Calculated properties

At the r2SCAN+rVV10 level, MoO2Cl2 adsorbed on a full inhibitor layer of aniline (bound by aniline → C6H6N* + H*; 2.7 per nm²), less one molecule per cell, on pristine NiSi(010) in the Pnma setting, where b is the smallest lattice parameter (1.13 nm² periodic slab model) (remark: the slab has a lower form) shows a minimum interatomic distance between O of the adsorbed molecule and Ni of the substrate surface of 2.02 Å, a minimum interatomic distance between Mo of the adsorbed molecule and Si of the substrate surface of 2.42 Å, a minimum interatomic distance between O of the adsorbed molecule and Si of the substrate surface of 1.65 Å, a Δz of the precursor's Mo from the undisturbed layer's top heavy atom, positive above it of -2.5 Å and a Bader net charge of the adsorbate of -1.78 e.